First-principles data

GeCuTe₂ (P4/mmm) was studied in PET-OMat-S (machine-learned potential), where its Hill shear modulus equals 21.35 GPa, its E_VRH equals 56.68 GPa, its elastic tensor component C11 equals 79.18 GPa, its elastic tensor component C12 equals 61.42 GPa, its elastic tensor component C13 equals 23.90 GPa and its elastic tensor component C33 equals 115.6 GPa. Within DFT (PBE), GeGa2Te4 (I-4m2) is found to have a DOS within ~0.2 eV of E_F of 0.569 states/eV per atom.